First-principles data

* thermal ALD of RhAl on Al/Rh-terminated RhAl(110) from Rh(C2H4)2Cp, then AlH(CH3)2, doses: 10 Pa for 2 s then 100 Pa for 10 s, with 5 s purges: a mean-field microkinetic model on rev-vdW-DF2 (worse than guessing on published processes) (remark: this model missed its lab check; the model has no sink for the precursor's carbon, so any that stays limits growth; the cycles deposit an excess of the co-reactant's metal, with solid C favoured; the co-reactant alone keeps depositing its own metal) net Al deposition per ALD cycle at 300 °C 34 atoms/nm², net Rh deposition per ALD cycle at 300 °C 0.00 atoms/nm², net Al deposition per ALD cycle at 400 °C 2400 atoms/nm², net Rh deposition per ALD cycle at 400 °C 0.00 atoms/nm²
* NiAl film grown by thermal ALD from sequential NiCl2 and Al(CH3)3 exposures, in that order, on Al/Ni-terminated NiAl(110), doses: 10 Pa for 2 s then 100 Pa for 10 s, with 5 s purges: a mean-field microkinetic model on rev-vdW-DF2 (worse than guessing on published processes) (remark: this model missed its lab check; growth from the precursor alone may be false; saturation is unsure, as dense layers rebuild the surface; self-limited growth, off the film's composition, with solid C favoured; not yet steady; growth may be false, as a reactant would probably just condense) net Al deposition per ALD cycle at 100 °C 0.00 atoms/nm², net Ni deposition per ALD cycle at 100 °C 0.25 atoms/nm²
* thermal ALD of Al3Ta on Al-terminated Al3Ta(110) from TaCp(CO)4, then AlH3(N(CH3)3), doses: 10 Pa for 2 s then 100 Pa for 10 s, with 5 s purges: a mean-field microkinetic model on rev-vdW-DF2 (worse than guessing on published processes) (remark: this model missed its lab check; the model has no sink for the precursor's carbon, so any that stays limits growth; saturation is unsure, as dense layers rebuild the surface; the cycles deposit an excess of the co-reactant's metal, with solid Al4C3 favoured; the co-reactant alone keeps depositing its own metal) net Al deposition per ALD cycle at 300 °C 66000 atoms/nm², net Ta deposition per ALD cycle at 300 °C 0.00 atoms/nm²
* thermal ALD of Al3Ti on Al-terminated Al3Ti(110) from Ti(N(CH3)2)3Cp, then Al(CH3CH(CH2)CH3)3, doses: 10 Pa for 2 s then 100 Pa for 10 s, with 5 s purges: a mean-field microkinetic model on optB88-vdW//rev-vdW-DF2 (worse than guessing on published processes) (remark: this model missed its lab check; the model has no sink for the precursor's carbon, so any that stays limits growth; the cycles deposit an excess of the co-reactant's metal, with solid AlN favoured; the co-reactant alone keeps depositing its own metal) net Al deposition per ALD cycle at 200 °C 54 atoms/nm², net Ti deposition per ALD cycle at 200 °C 0.00 atoms/nm², net Al deposition per ALD cycle at 300 °C 1800 atoms/nm², net Ti deposition per ALD cycle at 300 °C 0.00 atoms/nm², net Al deposition per ALD cycle at 400 °C 53000 atoms/nm², net Ti deposition per ALD cycle at 400 °C 0.0071 atoms/nm²
* thermal ALD of RuAl on Al-terminated RuAl(100) from Ru(C6H6)(chd), then AlCl3, then H2, doses: 10 Pa for 2 s then 100 Pa for 10 s then 100 Pa for 10 s, with 5 s purges, chd: 1,3-cyclohexadiene: a mean-field microkinetic model on rev-vdW-DF2 (worse than guessing on published processes) (remark: this model missed its lab check; growth from the precursor alone may be false; the model has no sink for the precursor's carbon, so any that stays limits growth; no growth of RuAl, with solid C favoured; that may be false, as this functional puts deposition too far uphill; not yet steady) net Al deposition per ALD cycle at 300 °C 0.00 atoms/nm², net Ru deposition per ALD cycle at 300 °C 0.0053 atoms/nm²
* thermal ALD of Al3Sc on Al/Sc-terminated Al3Sc(111) from ScCp3, then Al(CH3CH(CH2)CH3)3, doses: 10 Pa for 2 s then 100 Pa for 10 s, with 5 s purges: a mean-field microkinetic model on rev-vdW-DF2 (worse than guessing on published processes) (remark: this model missed its lab check; the precursor already loosens a ligand as it lands; the model has no sink for the precursor's carbon, so any that stays limits growth; the cycles deposit an excess of the co-reactant's metal, with solid C favoured; the co-reactant alone keeps depositing its own metal) net Al deposition per ALD cycle at 200 °C 210 atoms/nm², net Sc deposition per ALD cycle at 200 °C 0.00 atoms/nm², net Al deposition per ALD cycle at 300 °C 28000 atoms/nm², net Sc deposition per ALD cycle at 300 °C 0.017 atoms/nm²
* thermal ALD of CoAl on Al/Co-terminated CoAl(110) from Co(acac)3, then Al(N(CH3)2)3, then H2, doses: 10 Pa for 2 s then 100 Pa for 10 s then 100 Pa for 10 s, with 5 s purges, acac: acetylacetonate: a mean-field microkinetic model on RPBE//rev-vdW-DF2 (worse than guessing on published processes) (remark: this model missed its lab check; the model has no sink for the precursor's carbon, so any that stays limits growth; no growth of CoAl; that may be false, as this functional puts deposition too far uphill; the amount may depend on the film's assumed reach; not yet steady) net Al deposition per ALD cycle at 400 °C 0.17 atoms/nm², net Co deposition per ALD cycle at 400 °C 0.00 atoms/nm²
* thermal ALD of TiAl on Al-terminated γ-TiAl(110) using sequential pulses of TiCl4, Al(CH3)3 and H2, doses: 10 Pa for 2 s then 100 Pa for 10 s then 100 Pa for 10 s, with 5 s purges: a mean-field microkinetic model on r2SCAN+rVV10//rev-vdW-DF2 (worse than guessing on published processes) (remark: this model missed its lab check; saturation is unsure, as dense layers rebuild the surface; the slab's lower magnetic state isn't used; the cycles deposit an excess of the co-reactant's metal, with solid C favoured; the co-reactant alone keeps depositing its own metal) net Al deposition per ALD cycle at 400 °C 3.6 atoms/nm², net Ti deposition per ALD cycle at 400 °C 0.00 atoms/nm²
* thermal ALD of IrAl on Al/Ir-terminated IrAl(110) from IrCp(CO)2, then AlH3(N(CH3)3), doses: 10 Pa for 2 s then 100 Pa for 10 s, with 5 s purges: a mean-field microkinetic model on optB88-vdW//rev-vdW-DF2 (worse than guessing on published processes) (remark: this model missed its lab check; the model has no sink for the precursor's carbon, so any that stays limits growth; the cycles deposit an excess of the co-reactant's metal, off the film's composition, with solid C favoured; the amount may depend on the film's assumed reach; the co-reactant alone keeps depositing its own metal) net Al deposition per ALD cycle at 400 °C 1.1e+07 atoms/nm², net Ir deposition per ALD cycle at 400 °C 3.4 atoms/nm²
* thermal ALD of CuAl2 on Al-terminated θ-CuAl2(001) from Cu(acac)2, then AlH3(N(CH3)3), doses: 10 Pa for 2 s then 100 Pa for 10 s, with 5 s purges, acac: acetylacetonate: a mean-field microkinetic model on rev-vdW-DF2 (worse than guessing on published processes) (remark: this model missed its lab check; the precursor already loosens a ligand as it lands; the model has no sink for the precursor's carbon, so any that stays limits growth; saturation is unsure, as dense layers rebuild the surface; the cycles deposit an excess of the co-reactant's metal, off the film's composition, with solid Al2O3 favoured; the co-reactant alone keeps depositing its own metal) net Al deposition per ALD cycle at 100 °C 5200 atoms/nm², net Cu deposition per ALD cycle at 100 °C 0.23 atoms/nm², net Al deposition per ALD cycle at 400 °C 1e+07 atoms/nm², net Cu deposition per ALD cycle at 400 °C 0.22 atoms/nm²